DFT results

r2SCAN+D3(BJ) gives triclinic Pt$_4$Se$_5$STe$_2$ in P1 a mean distance from S to its 3 nearest neighbours of 2.439 Å.
r2SCAN gives neutral antimony on the indium site (Sb$_\text{In}$) in hexagonal Au$_2$InSb in P$\bar{6}$m2 (periodic cell with 32 atoms) a density of states within about 0.4 eV of the Fermi level of 0.385 states/eV per atom.